First-principles data

Al4PAsSb2 [R3m, No. 160] by GGA-PBE -> transverse acoustic velocity v_T in polycrystalline form 3.056 km/s, θ_D from the mean sound velocity 341.0 K
Al3GaSb4 [P-43m, No. 215] by r²SCAN -> transverse acoustic velocity v_T in polycrystalline form 2.707 km/s, θ_D from the mean sound velocity 290.5 K
CsKNa8Ba2 [P3m1] by PET-MAD-S 1.6 (machine-learned potential) -> transverse acoustic velocity v_T in polycrystalline form 1.377 km/s, θ_D from the mean sound velocity 124.5 K
Zn2SiGeAs4 [I-4] by r²SCAN -> transverse acoustic velocity v_T in polycrystalline form 3.033 km/s, θ_D from the mean sound velocity 357.3 K